DFT results

* monoclinic HfO2 [P21/c], Mg on Hf's site next to Ti on Hf's site, in its lowest form at each charge: DFT-HSE06 (remark: not checked against measurements) formation energy change ΔE_form of the defect in charge state 0 for a -1.5% hydrostatic change in cell volume -104 meV, formation energy change ΔE_form of the defect in charge state 0 for a +1.5% hydrostatic change in cell volume 108 meV, strain-induced shift in formation energy under -2% in-plane biaxial strain on (001), charge state q = 0 -350 meV, strain-induced shift in formation energy under +2% in-plane biaxial strain on (001), charge state q = 0 180 meV, change in defect formation energy at -1% strain under uniaxial stress along [100], charge state 0 -28 meV, change in defect formation energy at +1% strain under uniaxial stress along [100], charge state 0 32 meV
* 4H-SiC, carbon interstitial complexed with fluorine at an interstitial site, charge-state-specific ground-state geometry: DFT-HSE06 (remark: not checked against measurements) change in defect formation energy at -1.5% volumetric strain under hydrostatic deformation, charge state -2, Fermi level at the VBM 393 meV, change in defect formation energy at +1.5% volumetric strain under hydrostatic deformation, charge state -2, Fermi level at the VBM -384 meV, ΔE_form (-2% biaxial strain, (001) plane, q = -2, EF at VBM) 933 meV, ΔE_form (+2% biaxial strain, (001) plane, q = -2, EF at VBM) -1297 meV, E_form(ε = -1%) − E_form(ε = 0), uniaxial σ ∥ [100], q = -2, EF = EV, lowest-energy orientation 30 meV, E_form(ε = +1%) − E_form(ε = 0), uniaxial σ ∥ [100], q = -2, EF = EV, lowest-energy orientation -354 meV
* BN [F-43m], C on B's site next to Mg on B's site, in its lowest form at each charge: DFT-HSE06 (remark: not checked against measurements) formation energy change ΔE_form of the defect in charge state 0 for a -1.5% hydrostatic change in cell volume 324 meV, formation energy change ΔE_form of the defect in charge state 0 for a +1.5% hydrostatic change in cell volume -318 meV, ΔEf at -2% biaxial strain in the (001) plane, lowest-energy defect orientation, q = 0 628 meV, ΔEf at +2% biaxial strain in the (001) plane, lowest-energy defect orientation, q = 0 -729 meV, E_form(ε = -1%) − E_form(ε = 0), uniaxial σ ∥ [110], q = 0, lowest-energy orientation 151 meV, E_form(ε = +1%) − E_form(ε = 0), uniaxial σ ∥ [110], q = 0, lowest-energy orientation -203 meV
* zinc-blende GaAs [F-43m], magnesium substituting for gallium complexed with hydrogen at an interstitial site, charge-state-specific ground-state geometry: DFT-HSE06 formation energy change ΔE_form of the defect in charge state 0 for a -1.5% hydrostatic change in cell volume 110 meV, formation energy change ΔE_form of the defect in charge state 0 for a +1.5% hydrostatic change in cell volume -112 meV, E_form(ε = -1%) − E_form(ε = 0), uniaxial σ ∥ [110], q = 0, lowest-energy orientation 16 meV, E_form(ε = +1%) − E_form(ε = 0), uniaxial σ ∥ [110], q = 0, lowest-energy orientation -46 meV